Calculated properties

HSEsol gives Magnéli phase Ti$_{4}$O$_{7}$ a magnetic moment of 0.09 μB/atom.
r2SCAN+U+rVV10 shifted to the HSE06 gap predicts that KMnH2Cl8 [P-1] has a refractive index at 589 nm (at 3° from a) of 1.74, a refractive index at 589 nm (nearly perpendicular to the ab plane) of 1.91 and a refractive index at 589 nm (at 9° from b) of 2.12.